1. single Ni adatom on the Ru(10-10) surface: transition-state theory on PBEsol (remark: the same calculation in r2SCAN+rVV10 missed its lab check on barriers) single-path hopping rate in the second most favorable direction at 25 °C 8.5e-07 s⁻¹, single-path hopping rate in the second most favorable direction at 100 °C 0.0043 s⁻¹, single-path hopping rate in the second most favorable direction at 250 °C 73 s⁻¹, single-path hopping rate in the second most favorable direction at 400 °C 16000 s⁻¹
2. Nb3Al in Pm-3n, free-standing 0.58 nm diameter [110] nanowire, 11 atoms per repeat, as Al3Nb8: RPBE on rescaled r2SCAN geometries (remark: partly reconstructed from the ideal cut; functionals differ widely on its moments) largest local magnetic moment on any atom 0.28 μ_B, minimum atomic magnetic moment m_min (negative when opposite to the largest moment) -0.03 μ_B, sum of local magnetic moments per 11-atom cell 0.50 μ_B
3. O-substituted InN (P63mc, N-site dopant fraction 2.78%, dopant density 8.9×10²⁰ cm⁻³), periodic dopants in the neutral charge state, lattice vectors of the r2SCAN-relaxed undoped host, spin-orbit effects omitted: HSE06 on r2SCAN geometries (remark: this method missed its lab check) optical band gap widening of the undoped host with the same number of electrons in the rigid-band model 1.732 eV, optical effective mass of the undoped host in the rigid-band approximation at the same electron concentration 0.383 m_e, unscreened plasma energy Ep for an equal density of conduction electrons in the frozen band structure of the undoped crystal 1.79 eV
4. [MoO(C6H4O2)(C6H5O2)2] in aqueous solution, octahedral, singlet, ligand bound by 4 phenolic O and 1 phenolic OH, protonated at coordinated phenolic O and phenolic O; ligand, in any protonation state: catecholate: ωB97M-V/SMD//B3LYP-D4 with 12 explicit outer waters net IAO charge on the outer-sphere waters -0.04 e
5. wurtzite AlN, B substitutional on Al adjacent to a Ca substitutional on Al (B_Al–Ca_Al), charge +1, spin 1, about C1 symmetry, nucleus: Ca with 5 N at 2.18 to 2.92 Å, part of the defect, 2.92 Å from the atom with the most spin: DD-PBE0 on HSE06 geometries ⁴³Ca quadrupolar coupling constant CQ -4.14 MHz, ∫(ρ↑ − ρ↓) dV over the atom's Voronoi cell 0.048 electrons
6. a-InGaZnO4 (6.9 OH/nm²), band of the symmetric Mo-O stretch of O bonded to Mo (one mode per cell) at the reacting site after the step O-H* + MoO2Cl2 → O-MoO2Cl* + HCl, simulation cell of 1.2 nm²: r2SCAN+rVV10 (remark: such values missed their lab check in r2SCAN+rVV10; one small patch, and a learned potential made the glass; the product may have lower forms) wave number (harmonic) 988 cm⁻¹, harmonic frequency with H replaced by D 988 cm⁻¹
7. ZB AsGa, C substitutional on As adjacent to a missing As atom (C_As–v_As), charge 0, C1 symmetry, local vibrational mode: the 2nd highest of 3: PBEsol at r2SCAN's lattice harmonic wavenumber for a supercell of 64 lattice sites with single-k-point sampling 560 cm⁻¹
8. the gas-phase protolysis Co(EtCp)2 + N2H4 → Co(NH2NH)(EtCp) + EtCpH, EtCpH: 1-ethylcyclopentadiene: r2SCAN-D4//ωB97X-D3(BJ) (remark: the same calculation in ωB97M-V missed its lab check on activation energies; the saddle lies below the separated products) 298 K activation enthalpy for the doublet channel measured from the separated-reactant asymptote 92.2 kJ/mol
9. F-covered Si(100)-p(2×1) with all dimers doubly occupied (one F per dimer Si), reacted Ta(NMe2)5 (split into C8H24FN4Ta (with F from the slab, with no bond to the surface) and C2H6N (on Si)), coverage = 0.85/nm2: r2SCAN on r2SCAN+rVV10 geometries (remark: other products may be lower) ΔE_vac relative to the adsorbate-free surface -1.35 eV
10. amorphous In-Zn-O with In:Zn = 2:1, In atom (bonded to 6 O; 3.37 Å from the defect) at interstitial H (charge -1; as H on metal; nearest metals In at 1.8 Å, In at 2.0 Å, Zn at 2.9 Å, Zn at 3.1 Å and In at 3.4 Å): HSE06 on r2SCAN geometries (remark: such values missed their lab check, which had only other elements; a learned potential made the glass; usually not the lowest form at this charge) ¹¹⁵In NMR quadrupolar coupling parameter C_Q 99 MHz
11. amorphous In-Ga-O with In:Ga = 1:5, O atom (bonded to 3 Ga; 2.59 Å from the defect) at an O vacancy holding one H (charge -1; as H on metal; the missing O was bonded to 1 In and 2 Ga; nearest metals Ga at 1.7 Å, In at 1.9 Å, Ga at 2.1 Å, Ga at 3.1 Å and Ga at 3.6 Å): LAK on r2SCAN geometries (remark: such values missed their lab check; a learned potential made the glass; metals trap two of the electrons, and in HSE06 such forms are almost never as stable as charge +1) ¹⁷O NMR quadrupolar coupling parameter C_Q 4.75 MHz
12. gaseous Mg(NH2)(OtBu), name: amido(tert-butoxo)magnesium: binary-encounter-Bethe (BEB) theory on G0W0 levels//ωB97X-D3(BJ) (remark: not checked against measurements) total electron ionization cross section at 70 eV 19.6 Å², total electron ionization cross section at 100 eV 19.0 Å², total electron ionization cross section at 200 eV 15.0 Å², total electron ionization cross section at 500 eV 8.76 Å², total electron ionization cross section at 1000 eV 5.30 Å²